formula & symmetry & case & method & remark & surface energy [J/m^2] \\
\hline
SrTaF$_{7}$ & P2$_{1}$/m & (010) facet, 14.4 Å film & DFT (LDA) & doubtful: it includes the strain energy of another functional's geometry & 0.37 \\
ordered TiIn$_{0.8}$Ga$_{0.2}$ & P4/mmm & (110) facet, 8.3 Å film & vdW-DF3-opt2 & doubtful: it includes the strain energy of another functional's geometry & 1.47 \\
CaAg4Zn2 & I4/mmm & (101) surface, 12.5 Å film & HISS & doubtful: it includes the strain energy of another functional's geometry & 0.91 \\
Pt$_{3}$Cu$_{4}$ & R3m & (11$\bar{2}$0) facet, 6.7 Å film & DFT-PBEsol & - & 2.17 \\
VW8Mo4 & R-3m & (10-11) surface, 3.8 Å film & DFT-PBEsol & - & 3.68 \\
BaPtGa & P4/nmm & (100) facet, 6.9 Å film & DFT-PBEsol & - & 0.71 \\
YAu & Cmcm & (100) facet, 9.2 Å film & DFT-HSE06 & doubtful: it includes the strain energy of another functional's geometry & 1.11 \\
yttrium indate (YInO$_{3}$) & Pnma & (001) facet, 8.2 Å film & DFT-HSE06 & - & 1.32 \\
In5PAs4 & I4/mmm & (100) surface, 6.0 Å film & r2SCAN+SOC & doubtful: it includes the strain energy of another functional's geometry & 0.73 \\
Pd$_{4}$Au$_{3}$ & Immm & (010) facet, 3.9 Å film & DFT-r2SCAN & - & 1.55 \\
Zr$_{2}$Zn$_{3}$ & Fdd2 & (100) facet, 4.6 Å film & DFT-HSE06 & doubtful: it includes the strain energy of another functional's geometry & 1.55 \\
In$_{2}$GeTe & I$\bar{4}$2d & (110) facet, 6.8 Å film & DFT (LDA) & doubtful: it includes the strain energy of another functional's geometry & 0.56 \\
Ba$_{2}$MgBi$_{2}$ & Cmc2$_{1}$ & (110) facet, 9.6 Å film & DFT-r2SCAN & - & 0.66 \\
ZrWCoSi$_{2}$ & I$\bar{4}$m2 & (100) facet, 5.6 Å film & DFT-PBEsol & - & 2.26 \\
Cr$_{4}$InAlC$_{2}$ & P$\bar{6}$m2 & (11$\bar{2}$0) facet, 4.3 Å film & DFT (LDA) & doubtful: it includes the strain energy of another functional's geometry & 2.66 \\
La2Sc3 & R-3m & (11-20) surface, 3.4 Å film & PET-OMat-S (machine-learned potential) & - & 1.01 \\
cobalt digermanide (CoGe$_{2}$) & I4/mcm & (101) facet, 9.4 Å film & DFT-r2SCAN & - & 1.00 \\
NiAs-type aluminum monophosphide & P6$_{3}$/mmc & (11$\bar{2}$0) facet, 8.9 Å film & DFT (LDA) & - & 1.22 \\
Hf$_{6}$ZrTi$_{2}$ & P6/mmm & (10$\bar{1}$0) facet, 4.2 Å film & PET-OMAD-S (machine-learned potential) & - & 1.97 \\
YPt$_{5}$Al$_{2}$ & I4/mmm & (100) facet, 6.1 Å film & MACE-MPA-0 (machine-learned potential) & - & 1.50 \\
dibarium nitride (Ba$_{2}$N) & R$\bar{3}$m & (10$\bar{1}$1) facet, 16.8 Å film & r2SCAN+D3(BJ) & doubtful: it includes the strain energy of another functional's geometry & 0.37 \\
wurtzite-derived Mg$_{2}$SbN$_{3}$ & - & (100) facet, 5.1 Å film & r2SCAN+SOC & doubtful: it includes the strain energy of another functional's geometry & 1.44 \\
AcHO$_{2}$ & P2$_{1}$ & (100) facet, 8.5 Å film & SevenNet-l3i5 (machine-learned potential) & doubtful & 0.45 \\
BaMgPt2Al & I-4m2 & (100) surface, 4.3 Å film & PET-OMAD-S (machine-learned potential) & - & 0.85 \\
MgHf$_{2}$C & R$\bar{3}$m & (11$\bar{2}$0) facet, 8.1 Å film & DFT-HSE06 & doubtful: it includes the strain energy of another functional's geometry & 2.23 \\
AgCu$_{5}$ & Cmmm & (010) facet, 10.9 Å film & DFT (LDA) & doubtful: it includes the strain energy of another functional's geometry & 2.35 \\
Ba$_{2}$AuCu & Amm2 & (010) facet, 6.8 Å film & AM05 & doubtful: it includes the strain energy of another functional's geometry & 0.82 \\
Pt4Cu & R-3m & (10-11) surface, 7.1 Å film & DFT-r2SCAN & - & 2.01 \\
AgAuAl$_{2}$O$_{4}$ & P$\bar{6}$m2 & (11$\bar{2}$0) facet, 5.8 Å film & DFT-r2SCAN & - & 1.30 \\
ordered Cs$_{0.6}$Rb$_{0.4}$I & C2/m & (100) facet, 7.6 Å film & r2SCAN+rVV10+SOC & doubtful: it includes the strain energy of another functional's geometry & 0.29 \\
gallium orthoniobate (GaNbO$_{4}$) & Pnc2 & (110) facet, 8.5 Å film & DFT (LDA) & doubtful: it includes the strain energy of another functional's geometry & 1.59 \\
MgAgSn & I4/mmm & (110) facet, 4.5 Å film & DFT-HSE06 & doubtful: it includes the strain energy of another functional's geometry & 0.59 \\